Simulation summary

Q: What does TASK give for Ga_Hf near the a-HfO2/a-InGa3Zn2O8 interface (0.8 Å into the amorphous HfO2 from interface 2, at a site bonded to 6 O) (remark: one site in one model; one charge is only metastable; the same calculation in HSE06 missed its lab check)?
A: The defect level (0/-1) above EV of a-InGa3Zn2O8 is -0.05 eV.